{"formula": "the reaction SiH2I2* → SiHI2* + H* on Si-terminated tetragonal MoSi2(112) precovered with 5.6 I per nm²", "case": "1.24 nm² cell", "xc": "optB88-vdW//rev-vdW-DF2", "remark": "not checked against measurements; the surface itself rearranges; the layer rearranges into a higher form than its reference, and a lower one may exist; the search may have missed a lower arrangement of the layer", "reaction energy (each species adsorbed separately) [eV]": 0.32}
{"formula": "amorphous Ga-Zn oxide (Ga:Zn = 1:5)", "case": "O atom (neighbours Ga at 1.77 Å (which has 3 O), Zn at 1.96 Å (4 O), Zn at 2.02 Å (4 O); 1.86 Å from the defect) at an O vacancy (charge +2; the missing O was bonded to 1 Ga and 2 Zn; nearest metals Zn at 2.0 Å, Ga at 2.0 Å, Zn at 2.5 Å, Zn at 3.2 Å and Ga at 3.2 Å), 1 eV broadening, energy scale calibrated to ZnO's measured peak", "xc": "r2SCAN with a full core hole", "remark": "such values missed their lab check; a learned potential made the glass", "onset of the O K-edge absorption (where the cross-section reaches 0.25 Mb) [eV]": 530.92, "centroid of the O K-edge absorption (over 528 to 548 eV) [eV]": 538.66, "peak energy of the O K-edge absorption (1st of 5 peaks) [eV]": 532.5, "peak energy of the O K-edge absorption (2nd of 5 peaks) [eV]": 534.5, "peak energy of the O K-edge absorption (3rd of 5 peaks) [eV]": 537.5, "peak energy of the O K-edge absorption (4th of 5 peaks) [eV]": 543.1}
{"formula": "boron nitride (BN)", "sg": "#216", "case": "B(N) center, charge +3, spin 1/2, about C1 symmetry, nucleus: N with 4 B at 1.48 to 1.58 Å, 2.69 Å from the atom with the most spin", "xc": "r2SCAN on HSE06 geometries", "remark": "this charge is never the stable one", "quadrupole coupling eQVzz/h of ¹⁴N [MHz]": 0.29, "net spin on the atom (in its Voronoi cell) [electrons]": 0.032}
{"formula": "amorphous gallium-zinc oxide (1:2 Ga:Zn)", "case": "O atom (neighbours Zn at 1.88 Å (which has 2 O), Zn at 1.99 Å (4 O), Zn at 2.10 Å (5 O), Zn at 2.13 Å (4 O); 2.88 Å from the defect) at an O vacancy holding one H (charge 0; as H on metal; the missing O was bonded to 2 Ga and 1 Zn; nearest metals Zn at 1.6 Å, Ga at 1.9 Å, Ga at 2.1 Å, Zn at 3.1 Å and Zn at 3.5 Å)", "xc": "LAK on r2SCAN geometries", "remark": "a learned potential made the glass; this form is never the stable one in HSE06", "net s spin on the atom (in its PAW sphere) [electrons]": 0.003, "net p spin on the atom (in its PAW sphere) [electrons]": 0.057}
{"formula": "amorphous In-Ga-Zn oxide (In:Ga:Zn = 3:2:1)", "case": "In atom (bonded to 6 O; to 5 O without the defect; 2.75 Å from the defect) at interstitial H (charge -1; as a hydroxyl; nearest metals Ga at 2.5 Å, Ga at 2.6 Å, Ga at 2.6 Å, In at 2.8 Å and In at 2.8 Å)", "xc": "LAK on r2SCAN geometries", "remark": "such values missed their lab check, which had only other elements; a learned potential made the glass; it may ionize in a larger cell; metals trap two of the electrons, and in HSE06 such forms are almost never as stable as charge +1; includes a lasting rearrangement of the glass", "quadrupole coupling C_Q of ¹¹⁵In [MHz]": 182}
{"formula": "amorphous indium-gallium oxide (3:1 In:Ga)", "case": "In atom (neighbours O at 2.06, 2.13, 2.14 and 2.32 Å; H at 1.95 Å; nearest metal In at 3.33 Å; 1.95 Å from the defect) at interstitial H (charge -1; as H on metal; nearest metals In at 2.0 Å, In at 2.1 Å, In at 2.1 Å, In at 2.4 Å and In at 4.0 Å)", "xc": "HSE06 on r2SCAN geometries", "remark": "such values missed their lab check, which had only other elements; a learned potential made the glass; usually not the lowest form at this charge; the sign means little, as η is near 1", "quadrupole coupling C_Q of ¹¹⁵In [MHz]": -367, "field-gradient asymmetry η": 0.89}
{"formula": "hydroxylated rutile-phase SnO2(110) with 4.7 on-top OH and 4.7 bridging OH per square nanometre", "case": "In atom (in C2H6In; bonded to 2 C, and to 2 O of the surface) of the adsorbed product of the step O-H* + InMe3 → O-InMe2* + CH4, adsorbed at an areal density of 0.78/nm²", "xc": "HSE06 ΔSCF on r2SCAN+rVV10 geometries", "remark": "not checked against measurements; the product may have lower forms", "core-level In 3d5/2 binding-energy shift (relative to In bonded to 3 C in gaseous InMe3) [eV]": -0.58}
{"formula": "AlH2(C5H7O2) on the Al-terminated Ni2Al3(10-11) surface", "case": "acac: acetylacetonate", "xc": "r2SCAN+rVV10//rev-vdW-DF2", "remark": "the same calculation in rev-vdW-DF2 missed its lab check on binding energies; a bond is so stretched that an adsorbate may be little more than its pieces", "harmonic free energy of adsorption at 10 Pa (200 °C) [eV]": -1.75, "harmonic free energy of adsorption at 10 Pa (300 °C) [eV]": -1.43, "harmonic free energy of adsorption at 10 Pa (400 °C) [eV]": -1.11}
{"formula": "V_N–2H complex near the Si3N4/Si(001) interface", "case": "a-Si3N4 side of interface 1, d = 2.1 Å", "xc": "HSE06", "remark": "one site in one model; the defect moves or rebonds away from this site; not checked against measurements", "binding energy (positive if bound) relative to 2 free H atoms (charge +1 before and after) [eV]": 4.16, "binding energy (positive if bound) relative to 2 free H atoms (Fermi level at the VBM of Si) [eV]": 4.86}
{"formula": "2H-molybdenum disulfide", "sg": "#194", "case": "Se(S)-Se(S) associate, 2H polytype, at the measured lattice, charge 0, atom: Se with 3 Mo at 2.51 Å and 6 S at 3.19 Å, part of the defect", "xc": "r2SCAN ΔSCF", "remark": "such values missed their lab check, which had only other elements", "core-level Se 3d binding-energy shift (relative to Se on S's site at charge 0) [eV]": -0.02, "initial-state part of the Se 3d shift (relative to Se on S's site at charge 0) [eV]": -0.03, "final-state (screening) part of the Se 3d shift (relative to Se on S's site at charge 0) [eV]": 0.01}
{"formula": "added Ni atom in a-MgSiO3", "case": "charge -1 e, most stable site in each amorphous cell, cell-averaged", "xc": "r²SCAN", "remark": "this method missed its lab check; a learned potential made the glass", "distance from Ni to its nearest atom [Å]": 1.98}
{"formula": "a Ge vacancy near the interface of pseudomorphic Ge on Si(001)", "case": "3.6 Å into the Ge from interface 1, at a site bonded to 4 Ge, Fermi level at the VBM of Ge, against Ge", "xc": "HSE06", "remark": "one site in one model; not checked against measurements", "formation energy (charge 0) [eV]": 1.78, "formation energy (charge -1) [eV]": 1.85, "formation energy (charge -2) [eV]": 2.12}